Computed values

We ran RPBE//r²SCAN+rVV10 on the etch step HCl(g) → Cl (on 1 Ti) + H (on 1 O) (HCl splitting its H-Cl bond, starting over Ti and O) on bare TiO2 anatase (101) (cell area 1.16 nm²) (remark: not checked against measurements) and found that its E_ads before reaction (negative = bound) is -0.02 eV and its energy of reaction, separated reactants to product is -0.41 eV.
We ran PBEsol on rescaled r²SCAN geometries (VASP) on Ga_Ru at the (111) intrinsic stacking fault in ruthenium in Fm-3m (referenced to the corresponding site in the bulk crystal) (remark: not checked against measurements; the reference site may not be converged) and found that its segregation energy in a hexagonally stacked layer 1.1 Å from the fault centre is 0.401 eV, its site energy at 3.2 Å from the fault center (cubic stacking) is 0.110 eV and its site energy at 5.4 Å from the fault center (cubic stacking) is -0.073 eV.
When the reaction Al(CH3)(Cp)* → Al(Cp)* + CH3* on Al-terminated RuAl(100) is calculated with optB88-vdW//rev-vdW-DF2 (remark: the same calculation in rev-vdW-DF2 missed its lab check; the saddle has no imaginary mode on a rigid slab), the E_TS − E_IS, with the adsorbed reactant as initial state is 0.50 eV.
When the reaction In(SiCl3)Cl2(g) + e⁻ → In(SiCl3)Cl⁺(g) + Cl⁻(g) + e⁻ is calculated with PBE0-D3(BJ)//ωB97X-D3(BJ) (remark: not checked against measurements), the 0 K thermochemical limit for the reaction is 7.30 eV.
We ran ωB97M-V//ωB97X-D3(BJ) on the pre-reaction complex of the gas-phase protolysis TaI5 + HCOOH → Ta(HCOO)I4 + HI (spin singlet) (remark: not checked against measurements) and found that its ΔH(298 K) relative to separated reactants is -75.6 kJ mol⁻¹.
When CoH(PF3)2 adsorbed on Al/Co-terminated CoAl(110) is calculated with optB88-vdW//rev-vdW-DF2 (remark: the same calculation in rev-vdW-DF2 missed its lab check; some starts fell apart, so it may be short-lived), the formation energy taking Co(s), HF(g), PH3(g) and H2(g) as the reference states is -5.42 eV.
We ran r²SCAN+rVV10 with PBEsol's Born charges and ε∞ on rutile TiO2 with 1 Mg for Ti and 2 interstitial H in 16 formula units (lowest arrangement found, stress-free, space group P-1, the ideal rutile cell's axes a ≤ b, single domain at 0 K and fixed strain) (remark: this method missed its lab check; the rutile cell can't hold a distortion that may lower it; functionals disagree over twofold along one direction; functionals disagree on whether it's polar; undoped rutile TiO2 comes out much too soft) and found that its minimum eigenvalue of the total (electronic + ionic) dielectric tensor is 108, its intermediate principal static dielectric constant is 139 and its largest principal static dielectric constant is 334.
When Mo in Im-3m (in compression along [110], other stresses relaxed) is calculated with r²SCAN, the d_min(Mo–Mo) at peak stress (neighbor pairs of the unstrained lattice) is 2.57 Å and the longest Mo–Mo bond length at peak stress (bonds as defined in the unstrained crystal) is 3.33 Å.
We ran r²SCAN+rVV10 on the band of the umbrella of GeH3 bonded to Ge (one mode per cell) at the reacting site after the step GeH4(g) → GeH3* + H* (at neighbouring atoms of two dimers in one row (bare Ge and bare Ge)) on clean, 2×1-reconstructed (001) face of silicon (simulation cell of 2.4 nm²) (remark: the product may have lower forms) and found that its ν̃_harm is 763 1/cm and its harmonic frequency of the deuterated isotopologue (D replacing H) is 548 1/cm.
When the reaction Ti(cyclo[CCHCHCHCHCH])(C6H6)* → Ti(C6H6)* + cyclo[CCHCHCHCHCH]* on Si-terminated C49-TiSi2(021) (axes a < c < b) is calculated with rev-vdW-DF2, the stretched Ti-C bond length in the TS geometry (bond breaking) is 2.67 Å, the magnitude of the imaginary vibrational wavenumber at the saddle point, slab kept rigid is 89 1/cm, the net adsorbate charge at the transition state from Bader analysis is 0.36 e and the ΔE_ZPE‡ for the forward reaction is 0.02 eV.
We ran transition-state theory on optB88-vdW//r²SCAN+rVV10 on the reaction N-H* + Ru(tmm)(CO)3 → N-Ru(CO)3(tmm·H)* (Ru(tmm)(CO)3 = tricarbonyl(trimethylenemethane)ruthenium) at a full inhibitor layer of CF3COOH (bound by CF3COOH + NH2* → C2O2F3* + NH3; 3.4 per nm²), less one molecule per cell, on a-Si3N4 with an areal density of 4.3 per nm² for NH2 and 4.3 per nm² for NH (surface cell area 1.16 nm², p = 10 Pa) (remark: not checked against measurements; from a constrained structure, not a true saddle; its edge-sharing tetrahedra may be unusually reactive; one patch of a glass that a learned potential made; the slab has a lower form; the true top may be higher; with estimated vibrations) and found that its activation energy for reaction out of the adsorbed state from the Arrhenius equation at 250 °C is 1.13 eV, its log10 of the rate constant from the adsorbed state in s⁻¹ at 250 °C is 2.2, its log10(k_rev/s⁻¹) at 250 °C is 8.3 and its log10 of the forward rate per site in s⁻¹ at 250 °C, ignoring the reverse reaction is -3.4.
When the band of the rock of CH3 bonded to O (2 modes per cell) at the reacting site after the step O-H* + Hf(MeCp)2Me(OMe) → O-Hf(MeCp)2(OMe)* + CH4 on SiO2(101) (α-cristobalite, 4.9 single silanols/nm²) (simulation cell of 1.6 nm²) is calculated with rev-vdW-DF2 (remark: not checked against measurements; the product may have lower forms), the out-of-plane IR intensity per cell is 0.2 km/mol.
When a Si atom (bonded to 3 Si at 2.35 to 2.42 Å; 0.0 Å from the defect's centre; 0.4 Å into the Si from the Si/SiO2 interface at the channel's lower face) at a Si dangling bond (backed by three Si) (charge -1; 0.4 Å into the Si from the Si/SiO2 interface at the channel's lower face) in a stack of Hf0.5Zr0.5O2/SiO2 on Si(001) is calculated with PBEsol ΔSCF on HSE06 geometries (remark: atoms' shifts narrowly missed their lab check; one small model of the interface; the frozen core made Si's shifts 12% too large in test molecules), the ΔE_B(Si 2p) referenced to the mean E_B inside the Si without the defect is -1.17 eV, the initial-state part of ΔE_B(Si 2p) w.r.t. the mean E_B of interior sites in the Si with the defect absent is -1.12 eV and the core-hole relaxation contribution to the Si 2p photoelectron binding-energy shift, with zero at the mean line inside the defect-free silicon is -0.05 eV.
When a vacancy of Ta in amorphous Ta50Si20N30 (mean over sites) is calculated with PBEsol on r²SCAN geometries (remark: not checked against measurements; a learned potential made the glass; sites were chosen for an easy hop of the host's atom), the jump barrier of a neighbouring Ta atom into the vacant site is 1.73 eV.
We ran ωB97X-D3(BJ) on gaseous GaH2(SiMe3)⁻ (doublet, anion of: dihydrido(trimethylsilyl)gallium) and found that its distance from the gallium centre to a ligand hydrogen atom is 1.612 Å, its internuclear separation R(Ga–Si) is 2.398 Å, its angle H-Ga-H is 113 deg and its H-Ga-Si bond angle is 115 deg.
We ran PBEsol on r²SCAN geometries on Au substituting for Ta in amorphous Ta75Si25 (sample mean, one value per site) (remark: not checked against measurements; a learned potential made the glass; sites were chosen for an easy hop of the host's atom) and found that its E_b(solute–V_Ta), neighbouring pair, positive for attraction is 0.32 eV, its E_m into a neighbouring V_Ta is 0.51 eV and its vacancy-hop activation energy relative to Ta self-diffusion (migration barrier difference minus binding energy) is -0.21 eV.
We ran r²SCAN+rVV10 on the 4-formula-unit SrTiO3 perovskite supercell with 1 Zr substituted for Ti (P1 film, (111) orientation, epitaxially clamped to SrRuO3) (remark: not checked against measurements; for one orientation of the dopants) and found that its effective coordination number (ECoN) of Zr is 6, its maximum displacement of zirconium atoms from their ideal sites is 0.02 Å, its mean Ti–X distance (X = bonded atom) is 1.947 Å, its minimum first-shell bond length R_min of Ti is 1.862 Å, its effective coordination number (ECoN) of Ti is 5.8 and its maximum displacement of titanium atoms from their ideal sites is 0.11 Å.
When the Σ3 (112)[1-10] symmetric tilt CSL boundary in CsCl-type NiAl with Ni substituted by Al (interface area per antisite atom A = 0.80 nm²) is calculated with PBEsol (remark: not checked against measurements), the solute binding energy at the most stable site relative to a substitutional site in bulk NiAl, negative if bound is -0.50 eV.
When a Zn atom (bonded to 4 O; 3.92 Å from the defect) at an O vacancy (charge +2; the missing O was bonded to 1 In and 2 Ga; nearest metals Ga at 2.1 Å, In at 2.2 Å, Ga at 2.4 Å, Zn at 3.0 Å and Ga at 3.0 Å) in amorphous InGaZnO4 (cooled at 270 K/ps) is calculated with LAK on r²SCAN geometries (remark: such values missed their lab check; a learned potential made the glass; includes a lasting rearrangement of the glass; the sign means little, as η is near 1), the ⁶⁷Zn NQCC (C_Q) is -22.9 MHz.
We ran r²SCAN on P at the Σ7(321)[-111] symmetric tilt GB in bcc W (interstitial site, solute coverage 5.32 atoms/nm²) and found that its closest P-W approach is 2.40 Å, its min. P-P interatomic distance, d_min is 2.74 Å, its Bader charge q_B of the P impurity is -1.01 e and its expansion normal to the boundary relative to the clean boundary is 0.47 Å.
We ran r²SCAN-D4/SMD//B3LYP-D4 on the acid hydrolysis of the Si–C bond in Si(OH)3-CH2CH2SiH3 (a cluster model of SiC or SiCO) by H3O⁺ in aqueous solution (3 additional explicit water molecules, 1 M etchant, dissociative pathway) (remark: this method missed its lab check; probably too high, as the hydronium must stay beside the bond) and found that its free energy of activation ΔG_act (25 °C, max. rise from reactants or any prior minimum) is 174.5 kJ mol⁻¹ and its log10(k_Eyring/s⁻¹) per bond at 25 °C with 1 mol/L etchant is -17.8.
We ran LAK on Mg2Cu in Fddd (structure optimized with r2SCAN, axes chosen so that c > b > a) and found that its a-axis ρ₀λ figure of merit in the constant-mean-free-path approximation is 12.2 ×10⁻¹⁶ Ω m², its b-axis ρ₀λ figure of merit in the constant-mean-free-path approximation is 14.4 ×10⁻¹⁶ Ω m², its ρ₀λ product along c (constant mean free path approximation) is 17.6 ×10⁻¹⁶ Ω m² and its ρ·λ (constant-MFP model, with ρ taken as 3/Tr σ) is 14.4 ×10⁻¹⁶ Ω m².
We ran HSE06+rVV10 on r²SCAN+rVV10 geometries on one bismuth atom on an unsupported hexagonal BN monolayer with a 21.8° tilt boundary of five- and seven-membered rings, with N-N bonds (adsorbed from above, 96-atom sheet supercell) (remark: the cell has a second, opposite boundary) and found that its highest occupied eigenvalue aligned to the electrostatic vacuum potential on the atom's side is -5.76 eV and its E_LUMO vs. vacuum level on the side with the atom is -2.94 eV.
When the reaction cyclo[C(CH2CH3)CH2CH2CHCH]* → EtCpH* + H* on Ru/Si-terminated CsCl-type RuSi(110) (EtCpH: 1-ethylcyclopentadiene) is calculated with optB88-vdW//rev-vdW-DF2 (remark: the same calculation in rev-vdW-DF2 missed its lab check), the E_TS − E_IS, with the adsorbed reactant as initial state is 0.86 eV.